DFT results

Compound & Symmetry & Case & experiment & Functional & Remark & ΔE$_{f}$ [eV atom⁻¹] \\
\hline
Cu$_{3}$Ni$_{2}$Co & Cm, #8 & - & - & r2SCAN meta-GGA & doubtful: it includes the strain energy of another functional's geometry & 0.1 \\
MgNaSb & P4/nmm, #129 & - & - & RPBE & doubtful: it includes the strain energy of another functional's geometry & -0.5 \\
Nb$_{2}$TaZrN$_{4}$ & P$\bar{6}$m2, #187 & - & - & DFT (PBEsol) & - & -1.5 \\
B$_{3}$Al$_{2}$Sb$_{5}$ & C2, #5 & - & - & MACE-MPA-0 (machine-learned potential) & - & 0.3 \\
InAgLi$_{4}$Si$_{2}$ & R$\bar{3}$m, #166 & - & - & PET-OMat-S (machine-learned potential) & - & -0.1 \\
RbAgF3 & Pm-3m & started as Pm-3m & - & r2SCAN meta-GGA & - & -2.1 \\
In$_{3}$Y$_{2}$N$_{5}$ & R$\bar{3}$m, #166 & - & - & AM05 & - & -0.7 \\
ordered In$_{0.5}$Al$_{0.5}$Sb & R3m, #160 & - & - & DFT (PBEsol) & - & -0.1 \\
Sn$_{2}$PdAgCo$_{4}$ & R3m, #160 & - & - & PET-OMat-S (machine-learned potential) & - & 0.2 \\
Al$_{2}$GaScS$_{6}$ & R3, #146 & - & - & DFT (PBEsol) & - & -1.1 \\
ordered Hf$_{0.5}$Ti$_{0.5}$SeTe & - & nanosheet & - & MACE-MPA-0 (machine-learned potential) & - & -1.0 \\
ordered InGa$_{0.5}$Al$_{0.5}$O$_{3}$ & P$\bar{6}$m2, #187 & - & - & PBEsol+D3(BJ) & doubtful: it includes the strain energy of another functional's geometry & -2.1 \\
CdPb$_{3}$S$_{4}$ & R$\bar{3}$m, #166 & - & - & PET-OMat-S (machine-learned potential) & - & -0.5 \\
C54 TiGe$_{2}$ & Fddd, #70 & - & - & optB88-vdW & - & -0.3 \\
TmNi4B & P6/mmm & - & - & DFT (PBE) & - & -0.5 \\
δ-WN & P-6m2 & - & formation enthalpy = -24.5 kJ/mol, or -0.127 eV/atom (δ, WC-type, 298 K) & DFT (PBEsol) & - & -0.3 \\